| Compound | Space group | System | Method | Remark | Result |
|---|---|---|---|---|---|
| ordered Sn1.5Si2.5GeC3 | R3m | nitrogen at the carbon position (NC) (site 3 of 6), 5.56% N-doped | HISS | doubtful: the cells may differ in a second way, such as a distortion that only some of them made, so their differences needn't come from the stated change | average DOS within approximately ±0.4 eV of the Fermi level 0.114 states/eV per atom |
| CdTiTeO6 | P312 | neutral copper interstitial defect (Cu_i), pure-element reservoirs, 27-atom supercell | r²SCAN | - | energy of formation 1.76 eV |
| WRh | P4/mmm | (101) surface plane, 8.9 Å thick | GGA-PBEsol | - | E_surf 2.96 J/m^2 |
| ordered Sn0.125Si0.875 | P2_1/m | aluminum at the tin position (AlSn), 25% Al-doped | GFN1-xTB (tight binding) | - | average DOS within approximately ±0.4 eV of the Fermi level 0.137 states/eV per atom |
| YHfZn2 | P4/mmm | mercury at the zinc position (HgZn), 1 out of 16 | HSE06 | - | average DOS within approximately ±0.4 eV of the Fermi level 0.475 states/eV per atom |
| Ca2Pd3AuAs4 | P-4m2 | neutral vacant arsenic site (VAs) (site 2 of 3), supercell of 40 atoms | r²SCAN | - | average DOS within approximately ±0.4 eV of the Fermi level 0.409 states/eV per atom |
| AuSn4Sb2 | C2/m | (100) surface plane, 5.9 Å thick | GGA-PBEsol | - | E_surf 0.23 J/m^2 |
| Pb5Sn3S8 | Pmm2 | neutral tin on the lead site (SnPb) (site 1 of 4), pure-element reservoirs, 32-atom supercell | r²SCAN | - | energy of formation 0.55 eV |
| MgGa2Al2 | I4/mmm | (100) surface, 8.2 Å film | HISS | doubtful: it includes the strain energy of another functional's geometry | E_surf 0.86 J/m^2 |
| A15 Nb3Al | Pm-3n | Mg substituting for Al, 1 in 16 | HSE06 | - | ΔE_sub 1.63 eV |
| AuAl | P-6m2 | Ge substituting for Al, 1 in 12 | r²SCAN | - | average DOS within approximately ±0.4 eV of the Fermi level 0.266 states/eV per atom |
| TiTaSb | I4/mmm | (100) surface plane, 8.0 Å thick | PET-MAD-S 1.6 (machine-learned potential) | - | E_surf 1.76 J/m^2 |
| Mg3ZnSn2O8 | Imm2 | neutral Zn-on-Mg antisite (4-fold site), 28-atom cell | r²SCAN | - | calculated largest spacing between adjacent energy levels near the Fermi level 2.949 eV; calculated energy separation between the highest filled and lowest empty states 2.949 eV |
| ordered AlP0.25As0.75 | I-42m | germanium at the phosphorus position (GeP), 1 out of 5 | r²SCAN | - | ΔE_sub 2.51 eV |
| AgCuO2 | P2_1/c | (010) surface plane, 6.5 Å thick | rev-vdW-DF2 | - | valence band maximum below the vacuum level 5.45 eV |
| H3CdSI3 | P1 | - | LDA | doubtful: it includes the strain energy of another functional's geometry | enthalpy of formation -0.50 eV per atom |